Calculated properties

Q: What does HSE12s give for LiHAlPO5 in #2?
A: The calculated maximum gap around the Fermi energy is 8.354 eV and the calculated HOMO-LUMO gap is 8.354 eV.

Q: What does DFT (LDA) give for a neutral Sc vacancy (site 2 of 4) in YScN2 in R3m (48-atom cell)?
A: The calculated maximum gap around the Fermi energy is 0.216 eV and the calculated HOMO-LUMO gap is 0.000 eV.

Task: estimate the DFT-r2SCAN result for the In-Sn compound In5Sn in #155 (remark: doubtful).
Answer: density of states within about 0.4 eV of the Fermi energy 0.448 states/eV per atom

Q: What does DFT-r2SCAN give for Sb substituting for Se in Sn3SeTe2 in P-3m1 (1 in 4)?
A: The calculated HOMO-LUMO gap is 0.000 eV.